DFT (r2SCAN) run on WRu3O8 (P2/m), under biaxial strain of +1.5% in the (001) plane finished: strain energy = 3.953 meV per atom, mean in-plane stress (negative in compression) = 4.016 GPa
hybrid DFT (HSE06) run on GeSi7 (Amm2), +0.5% [001] uniaxial strain finished: calculated bandgap = 1.11 eV
DFT (PBEsol) run on Sc2Ti2O7 (Fd-3m), with the lattice vectors of Yb2Ti2O7 (remark: doubtful) finished: harmonic average of the effective mass of holes over crystal directions = 1.072 m0
DFT (PBE) run on NbReSe2Te2 (P2/m) finished: density of states within about 0.2 eV of the Fermi energy = 0.423 states/eV per atom